We ran GFN1-xTB (tight binding) on Zr<sub>2</sub>SnPtS<sub>8</sub> in C2/m, No. 12 and found that its energy difference ΔE with respect to the C2/m arrangement having 67% dissimilar-atom pairs is 0.032 meV atom⁻¹.